Simulation summary

## RuNiCu8Al2 (P3m1), Ru_Cu[0] (site 8 of 8), simulation box of 36 atoms
HSE results
mean density of states in a window of roughly ±0.4 eV centred on EF: 0.344 states/eV per atom

## Sc2IrO6 (P4_2/mnm)
r²SCAN results
cell parameter a: 4.719 angstrom
unit-cell parameter c: 9.419 angstrom
density: 5.987 g/cm^3
mean nearest-neighbor separation: 1.949 angstrom
shortest interatomic distance d_min: 1.887 angstrom

## Zr2Sn3PtSe6Te6 (Cm)
rVV10 results
mean atomic volume: 28.5 Å³/atom

## HfZrSe2Te2 (P3m1)
rVV10 results
cell parameter a: 3.896 angstrom
unit-cell parameter c: 26.08 angstrom